compound & symmetry & system & functional & work function φ [eV] \\
\hline
CoCu4Al5 & C2/m & (010) surface, 6.0 Å film & DFT-HSE06 & 4.64 \\
YMn2GeSi & I4mm & (100) surface, 3.9 Å film & DFT-r2SCAN & 4.15 \\
NbWMo & C2/m & (110) surface, 7.8 Å film & r²SCAN+SOC & 4.00 \\
Sr2O5I(001) & C2, #5 & 16.9 Å thick layer & BEEF-vdW & 3.92 \\